Computed values

hydroxylated α-cristobalite SiO$_2$(101) with 4.9 single silanols per nm², reaction O-Hf(NEt2)3* + H2O + H2O → O-Hf(NEt2)2(OH)* + HNEt2 + H2O (co-reactant's ligand exchange; following O-H* + Hf(NEt2)4 → O-Hf(NEt2)3* + HNEt2; the grafted Hf is bonded to one O and one OH of the surface), in-plane supercell area 1.63 nm²
functional: HSE06-D3(BJ)//r2SCAN+rVV10
remark: r2SCAN+rVV10 missed its lab check on barriers; a barrierless path may exist; a higher saddle may lie on the way; a lower path may exist
energy barrier measured from the adsorbed state: 0.58 eV
E$_{TS}$ − E(separated reactants): -0.56 eV

Si(111), with one H on each top Si atom, etch step (*Si)Ge(OH)3 + HF(g) + H2O(g) → *SiH + GeF(OH)3(g) + H2O(g) (HF breaking the last Ge-Si back bond, with H2O as the proton's relay), 1.15 nm² cell
functional: RPBE//r2SCAN+rVV10
remark: r2SCAN+rVV10 missed its lab check on barriers
energy barrier from the adsorbed state: 2.68 eV
E$_{TS}$ − E$_{separated}$ reactants: 2.04 eV
reverse barrier height referenced to the adsorbed products: 2.45 eV

a-Si$_3$N$_4$ slab terminated by NH$_2$ (4.3 nm⁻²) and NH (4.3 nm⁻²), reaction [C2H3O2]* + Mo(C6H6)2 → [C2H3O2]Mo(C6H6)* + C6H6 at a full inhibitor layer of acetic acid (bound by AcOH + NH2* → C2H3O2* + NH3; 4.3 per nm²), less one molecule per cell,, in-plane cell area 1.16 nm²
functional: optB88-vdW//r2SCAN+rVV10
remark: not checked against measurements; from a constrained structure, not a true saddle; its edge-sharing tetrahedra may be unusually reactive; one patch of a glass that a learned potential made; the slab has a lower form; the true top may be higher
reaction barrier from the adsorbed state: 0.72 eV

Si(001)-(2×1):H with one As atom immediately below the reaction site, which is itself not part of the H coverage, reaction Si2H6(g) → SiH3* + SiH3* (dissociative adsorption) at the two atoms of one dimer (bare Si and bare Si), in-plane supercell area 2.36 nm²
functional: HSE06-D3(BJ)//r2SCAN+rVV10
remark: r2SCAN+rVV10 missed its lab check on barriers; a lower path may exist
energy barrier measured from the adsorbed state: 1.47 eV
E$_{TS}$ − E(separated reactants): 0.83 eV
ΔE‡_rev: 2.69 eV
effective energy barrier (largest climb from any state to any later state on the path): 1.47 eV

clean Si(001)-2×1, reaction SiH2Cl2(g) → SiHCl2* + H* (dissociative adsorption; SiHCl2 goes to the Ge atom and H to the Si atom) at neighbouring atoms of two dimers in one row (bare Si and bare Ge), 2.36 nm² cell
functional: HSE06-D3(BJ)//r2SCAN+rVV10
remark: r2SCAN+rVV10 missed its lab check on barriers; the path was followed in a higher electronic state
energy barrier measured from the adsorbed state: 0.47 eV
E$_{TS}$ − E(separated reactants): -0.14 eV
ΔE‡_rev: 1.92 eV
effective energy barrier (largest climb from any state to any later state on the path): 0.47 eV

bare Pt(111) facet, reaction HfCl4 → HfCl3* + Cl* (dissociative adsorption), in-plane supercell area 1.07 nm²
functional: RPBE//r2SCAN+rVV10
remark: r2SCAN+rVV10 missed its lab check on barriers; its electronic state is in doubt
energy barrier measured from the adsorbed state: 0.41 eV
E$_{TS}$ − E(separated reactants): 0.51 eV
ΔE‡_rev: 0.20 eV
effective energy barrier (largest climb from any state to any later state on the path): 0.51 eV

hydroxylated α-Al$_2$O$_3$(0001) surface (15.3 bridging OH nm⁻²), reaction O-AlMe2* + H2O → O-AlMe(OH)* + CH4 (co-reactant's ligand exchange; following O-H* + AlMe3 → O-AlMe2* + CH4; the grafted Al is bonded to one O and one OH of the surface), in-plane supercell area 1.37 nm²
functional: HSE06-D3(BJ)//r2SCAN+rVV10
remark: r2SCAN+rVV10 missed its lab check on barriers
energy barrier measured from the adsorbed state: 0.62 eV
E$_{TS}$ − E(separated reactants): -0.05 eV
E$_b$,rev referenced to the adsorbed products: 1.63 eV

clean monoclinic HfO$_2$(001) surface, etch step SF6(g) → 2 F (each on 2 Hf) + SF4 (on 1 O) (SF6 breaking its S-F bond), 1.06 nm² slab cell
functional: rev-vdW-DF2//r2SCAN+rVV10
remark: not checked against measurements; the surface is metastable, as it has a lower form
energy barrier from the adsorbed state: 0.85 eV
E$_{TS}$ − E$_{separated}$ reactants: 0.61 eV
activation barrier in the reverse direction: 3.81 eV
overall activation barrier (maximum energy increase from any state to a subsequent one): 0.85 eV